Calculated properties

We ran PBE+D3(BJ) on an ultrathin sheet of TiSSe [No. 186] (4 layers) (remark: doubtful) and found that its vacuum work function is 5.49 eV. We ran PET-OMat-S (machine-learned potential) on a (0001)-oriented surface of Sc3Cd [No. 194] (7.8 Å film) and found that its E_surf is 1.10 J/m^2. We ran rSCAN on a neutral oxygen interstitial defect in TaNbN [No. 157] (27-atom cell, from the pure elements) (remark: doubtful: it includes the strain energy of another functional's geometry) and found that its defect formation energy is -1.50 eV. We ran RPBE on PdNiSi2 [No. 31] and found that its density of states within about 0.2 eV of the Fermi energy is 0.248 states/eV per atom. We ran rSCAN on a neutral vacant tin site (site 1 of 4) in SnSi2 [No. 156] (36-atom cell) and found that its density of states within about 0.4 eV of the Fermi energy is 0.203 states/eV per atom. When ZrMoW2Te8 [No. 6] is calculated with optB88-vdW (remark: doubtful: it includes the strain energy of another functional's geometry), the mixing enthalpy with respect to Pm ZrMo3Te8 and Pm ZrW3Te8 is 1.910 meV per atom. Experimentally, bulk ZnS (sphalerite, F-43m) has a band gap of 3.6 eV. When a (110)-oriented surface of zinc-blende ZnS [No. 216] (9.6 Å film) is calculated with HSE06@PBE, the theoretical E_gap is 3.44 eV. When a (001)-oriented surface of OsSbSe [No. 14] (8.9 Å film) is calculated with SCAN, the vacuum work function is 4.76 eV.